DFT results

Compound	Space group	System	Method	Remark	E_surf [J/m2]
ScZrSe	P4/nmm, no. 129	(101) facet, d_slab = 10.4 Å	WC	doubtful: it includes the strain energy of another functional's geometry	1.8
CaCuAs	I41md	(110) surface, 4.3 Å film	LDA	doubtful: it includes the strain energy of another functional's geometry	1.1